Simulation summary

| Compound | Space group | System | Functional | Remark | Result |
|---|---|---|---|---|---|
| tetragonal hafnium silicate | I41/amd | defect pair of a P-on-Si substitution and an Y-on-Hf substitution, in its lowest form at each charge | DD-r2SCAN | not checked against measurements | lowest principal value of the elastic dipole (positive if it expands the crystal) (charge -2, Fermi level at the valence band top) 18.1 eV; middle principal value of the elastic dipole (positive if it expands the crystal) (charge -2, Fermi level at the valence band top) 20.3 eV; highest principal value of the elastic dipole (positive if it expands the crystal) (charge -2, Fermi level at the valence band top) 29.3 eV |
| zinc-blende gallium arsenide | - | defect pair of a Mg-on-Ga substitution and a Sn-on-Ga substitution, in its lowest form at each charge | HSE06 hybrid DFT | - | lowest principal value of the elastic dipole (positive if it expands the crystal) (charge 0) 7.7 eV; middle principal value of the elastic dipole (positive if it expands the crystal) (charge 0) 8.1 eV; highest principal value of the elastic dipole (positive if it expands the crystal) (charge 0) 8.1 eV |
| diamond cubic silicon | - | defect pair of B on a lattice site and Pt on a lattice site, in its lowest form at each charge | HSE06 hybrid DFT | - | lowest principal value of the elastic dipole (positive if it expands the crystal) (charge 0) -15.2 eV; middle principal value of the elastic dipole (positive if it expands the crystal) (charge 0) -15.2 eV; highest principal value of the elastic dipole (positive if it expands the crystal) (charge 0) -7.4 eV |
| α-quartz SiO2 | P3221 | B on Si's site next to interstitial Li, in its lowest form at each charge | HSE06 hybrid DFT | the supercell may bias an open shell's anisotropy; not checked against measurements | lowest principal value of the elastic dipole (positive if it expands the crystal) (charge +1, Fermi level at the valence band top) -4.3 eV; middle principal value of the elastic dipole (positive if it expands the crystal) (charge +1, Fermi level at the valence band top) -2.9 eV; highest principal value of the elastic dipole (positive if it expands the crystal) (charge +1, Fermi level at the valence band top) 7.5 eV |
| β-silicon nitride | - | defect pair of an Al-on-Si substitution and a C-on-Si substitution, in its lowest form at each charge | r2SCAN meta-GGA | not checked against measurements | lowest principal value of the elastic dipole (positive if it expands the crystal) (charge -1, Fermi level at the valence band top) -11.4 eV; middle principal value of the elastic dipole (positive if it expands the crystal) (charge -1, Fermi level at the valence band top) -8.9 eV; highest principal value of the elastic dipole (positive if it expands the crystal) (charge -1, Fermi level at the valence band top) -8.8 eV |
| monoclinic gallium oxide | - | defect pair of a Be-on-Ga substitution and a Li-on-Ga substitution, in its lowest form at each charge | HSE06 hybrid DFT | not checked against measurements | lowest principal value of the elastic dipole (positive if it expands the crystal) (charge -1, Fermi level at the valence band top) -0.9 eV; middle principal value of the elastic dipole (positive if it expands the crystal) (charge -1, Fermi level at the valence band top) 0.6 eV; highest principal value of the elastic dipole (positive if it expands the crystal) (charge -1, Fermi level at the valence band top) 2.7 eV |
| rhombohedral lanthanum aluminate | R-3c | defect pair of a Mg-on-Al substitution and a Si-on-Al substitution, in its lowest form at each charge | r2SCAN meta-GGA | rough, as the host's stress is far from linear; not checked against measurements | lowest principal value of the elastic dipole (positive if it expands the crystal) (charge 0) 2.2 eV; middle principal value of the elastic dipole (positive if it expands the crystal) (charge 0) 2.5 eV; highest principal value of the elastic dipole (positive if it expands the crystal) (charge 0) 3.5 eV |
| wurtzite GaN | P63mc | As on N's site next to Fe on Ga's site, in its lowest form at each charge | r2SCAN meta-GGA | not checked against measurements | lowest principal value of the elastic dipole (positive if it expands the crystal) (charge 0) 19.6 eV; middle principal value of the elastic dipole (positive if it expands the crystal) (charge 0) 21.8 eV; highest principal value of the elastic dipole (positive if it expands the crystal) (charge 0) 21.8 eV |
| rutile tin dioxide | - | defect pair of an In-on-Sn substitution and an In-on-Sn substitution, in its lowest form at each charge | HSEsol | the supercell may bias an open shell's anisotropy; not checked against measurements | lowest principal value of the elastic dipole (positive if it expands the crystal) (charge 0) 3.2 eV; middle principal value of the elastic dipole (positive if it expands the crystal) (charge 0) 16.2 eV; highest principal value of the elastic dipole (positive if it expands the crystal) (charge 0) 22.8 eV |
| baddeleyite-type hafnium oxide | - | defect pair of a Ba-on-Hf substitution and Cu at an interstitial site, in its lowest form at each charge | r2SCAN meta-GGA | the supercell may bias an open shell's anisotropy; not checked against measurements | lowest principal value of the elastic dipole (positive if it expands the crystal) (charge 0) 26.0 eV; middle principal value of the elastic dipole (positive if it expands the crystal) (charge 0) 29.8 eV; highest principal value of the elastic dipole (positive if it expands the crystal) (charge 0) 44.9 eV |